{"compound": "single Nb atom on freestanding single-vacancy (SV) graphene, one C atom removed", "method": "RPBE on r2SCAN+rVV10 geometries", "remark": "the same calculation in r2SCAN+rVV10 missed its lab check", "binding energy at the most stable site, relative to the free atom (positive = bound) [eV]": 7.54, "transition-state energy for penetration relative to the free atom [eV]": -3.48, "energy relative to an adatom on the pristine sheet at its deepest site [eV]": -6.81, "energy at the through-sheet saddle point with respect to an adatom on the defect-free sheet [eV]": -2.75}
{"compound": "amorphous oxide with a metal composition of In:Ga:Zn = 5:1:3", "system": "Zn atom (bonded to 4 O and 1 H; to 4 O without the defect; 1.99 Å from the defect) at an O vacancy holding two H (charge 0; as two H on metals; the missing O was bonded to 2 In and 1 Zn; nearest metals In at 2.1 Å, In at 2.1 Å, Zn at 2.2 Å, In at 3.2 Å and Zn at 3.2 Å)", "method": "DFT-r2SCAN", "remark": "not checked against measurements; a learned potential made the glass; with the core hole its sign may differ", "Zn 1s binding energy shift without final-state effects, relative to the Zn average in the defect-free film [eV]": 0.14, "defect-induced initial-state shift in the Zn 1s binding energy of the same atom [eV]": 0.04}
{"compound": "amorphous oxide with a metal composition of In:Ga:Zn = 1:1:2", "system": "O atom (bonded to 1 Ga and 3 Zn; 3.81 Å from the defect) at an O vacancy holding one H (charge +1; as H on metal; the missing O was bonded to 1 In and 2 Zn; nearest metals Zn at 1.8 Å, In at 2.0 Å, Zn at 2.8 Å, Zn at 2.9 Å and Zn at 3.0 Å)", "method": "LAK on r2SCAN geometries", "remark": "such values missed their lab check; a learned potential made the glass", "C_Q (e²qQ/h) of ¹⁷O [MHz]": 1.13}
{"compound": "cluster of 5 Ir atoms on a WSe2 monolayer", "system": "unreacted with the surface", "method": "rev-vdW-DF2", "remark": "the same calculation in r2SCAN+rVV10 missed its lab check", "energy of the heaped or upright form less the flat-lying form [eV]": -1.80}
{"compound": "cyclo[CCHCHCHCHCH](ads) + O(ads) → cyclo[CCCHCHCHCH](ads) + OH(ads) on Ru(10-15)", "method": "optB88-vdW//rev-vdW-DF2", "remark": "not checked against measurements", "reaction energy relative to isolated adsorbed species, without coadsorbate interactions [eV]": 0.45}
{"compound": "α-cristobalite SiO2(101) with 4.9 single silanols per nm²", "system": "etch step (*CH2)(*O)2SiF + CH3F(g) → (*O)2SiF2 + *CH2(CH3) (CH3F breaking the Si-C back bond; CH2 in place of one of the site's O neighbours), 1.63 nm² cell", "method": "r2SCAN+rVV10", "remark": "not checked against measurements; the product probably lies well above its usual form", "energy of the product relative to the separated reactants [eV]": -1.07}
{"compound": "gaseous MoF4(OH)⁻", "system": "anion of: tetrafluoro(hydroxo)molybdenum", "method": "ωB97M-V//ωB97X-D3(BJ)", "multiplicity of the most stable spin state": 3}
{"compound": "Gd-doped polar orthorhombic ZrO2 (Pca2₁) with Gd on 6.25% of cation sites and charge-compensating vacancies on 1.56% of O sites", "system": "ε = 0% (biaxial), (111) film, Zr30Gd2O63 SQS supercell, uniform P reversal, spacer and polar layers trading places", "method": "DFT-PBEsol", "remark": "not checked against measurements", "polarization switching barrier [meV per formula unit]": 20.9, "E_reversed − E_initial (dopants fixed in place) [meV per formula unit]": 6.5, "½ΔP on switching, c-axis component [μC cm⁻²]": 48.4}
{"compound": "Sc(N(CH3)2)3 adsorbed on Sc/Si-terminated ScSi(010) (axes c < a < b)", "method": "rev-vdW-DF2", "remark": "this method missed its lab check on binding energies; the program warned about an electronic state", "harmonic free energy of adsorption at 10 Pa and 200 °C [eV]": -2.28, "harmonic free energy of adsorption at 10 Pa and 300 °C [eV]": -1.97, "harmonic free energy of adsorption at 10 Pa and 400 °C [eV]": -1.65}
{"compound": "amorphous InGaZnO4 with 6.9 OH groups per square nanometer", "system": "reaction O-H* + TiCl4 → O-TiCl3* + HCl (first ligand exchange), 1.16 nm² surface cell", "method": "rev-vdW-DF2//r2SCAN+rVV10", "remark": "not checked against measurements; one patch of a glass that a learned potential made; other bonds change too", "E_rxn (separated products vs. separated reactants) [eV]": -1.00, "energy of the adsorbed products relative to the separated reactants, before desorption [eV]": -1.07, "E_des of the gaseous product [eV]": 0.07}
{"compound": "fluorinated α-Al2O3(0001), with 15.3 F per nm²", "system": "ligand transfer F* + BCl3 → Cl* + BFCl2, which hands Cl to a top Al atom (originally bonded to 3 O and 3 F; already with 2 Cl in place of as many F), 1.37 nm² cell", "method": "r2SCAN+rVV10", "remark": "not checked against measurements; a state may be metastable", "E_rxn for the most stable form of the surface found, isolated reactants to isolated products [eV]": 0.83}
{"compound": "(010) surface of fluorinated β-Ga2O3, 11.6 F atoms/nm²", "system": "reaction GaBr3* → Ga vacancy + GaBr3(g) at a top Ga atom (originally bonded to 3 F and 2 O), 1.37 nm² surface cell", "method": "r2SCAN+rVV10", "remark": "not checked against measurements; a state may be metastable; the surface is metastable, as it has a lower form", "desorption energy (E_des) of the etch product [eV]": 3.60}